{"formula": "Ag5F4I", "sg": "#87", "xc": "hybrid DFT (HSE06)", "calculated band gap [eV]": 1.67}
{"formula": "Be2CuScTe4", "sg": "#121", "case": "cell parameters taken from Be2CuGaTe4", "xc": "SevenNet-l3i5 (machine-learned potential)", "shear modulus (Hill average) [GPa]": 15.55, "Young's modulus (Hill average) [GPa]": 42.85, "elastic constant C11 [GPa]": 70.46, "elastic constant C12 [GPa]": 51.24, "elastic constant C13 [GPa]": 52.40, "elastic constant C33 [GPa]": 72.31}
{"formula": "Co5Cu", "sg": "P2/m", "case": "+1.5% biaxial strain in the (010) plane", "xc": "TPSS", "net moment [μB/atom]": 1.39}
{"formula": "Zr2TaVGe2", "sg": "#71", "xc": "DFT (r2SCAN)", "volume [Å³/atom]": 17.7}
{"formula": "Cu3AgTiTe4", "sg": "#23", "case": "(001) in-plane biaxial strain of -0.8%", "xc": "DFT (PBEsol)", "remark": "doubtful", "hole mass (harmonic mean over directions) [m_e]": 0.973}
{"formula": "C8H10", "sg": "#14", "xc": "DSH", "calculated smallest direct gap [eV]": 7.134}
{"formula": "TiWMn", "sg": "#107", "case": "(110) in-plane biaxial strain of -1%", "xc": "SevenNet-0 (machine-learned potential)", "remark": "doubtful: it relaxed to a cell whose proportions differ from the given one's by over 8%", "volume [Å³/atom]": 14.1}
{"formula": "LuB2C2", "sg": "P4/mbm", "case": "+3% shear strain between [110] and [001]", "xc": "DFT (PBEsol)", "density of states within about 0.2 eV of the Fermi level [states/eV per atom]": 0.149, "energy relative to the unstrained cell [meV/atom]": 2.157, "shear stress [GPa]": 2.582}
{"formula": "MoPSb", "sg": "#36", "case": "(100) in-plane biaxial strain of -1.6%", "xc": "MACE-MPA-0 (machine-learned potential)", "volume [Å³/atom]": 17.4}
{"formula": "BaPbHf2O6", "sg": "#25", "case": "applied [001]–[010] shear of +2.25%", "xc": "HSE06@PBE", "calculated band gap [eV]": 4.97}
{"formula": "HfMoVS6", "sg": "#149", "xc": "r²SCAN+D3(BJ)", "density [g/cm³]": 4.934, "mean distance to the nearest neighbour [Å]": 2.419, "lattice constant a [Å]": 5.933, "lattice constant c [Å]": 5.715, "mean distance from the Mo site to its 6 nearest neighbours [Å]": 2.435}
{"formula": "CBrN", "sg": "I4mm", "xc": "rVV10", "volume [Å³/atom]": 25.0}
{"formula": "Cd5SnSe4Te2", "sg": "#25", "xc": "DFT-LDA", "remark": "doubtful: it includes the strain energy of another functional's geometry", "energy of formation [eV/atom]": -0.18}
{"formula": "GaAl5N5Sb", "sg": "#156", "case": "(0001) in-plane biaxial strain of +0.75%", "xc": "hybrid DFT (HSE06)", "calculated band gap [eV]": 0.00}
{"formula": "Rb2Li2ZrS4", "sg": "#1", "xc": "MACE-MPA-0 (machine-learned potential)", "bulk modulus [GPa]": 16}
{"formula": "Pd4AgAu2", "sg": "C2/m", "xc": "DFT (r2SCAN)", "energy of formation [eV/atom]": -0.08}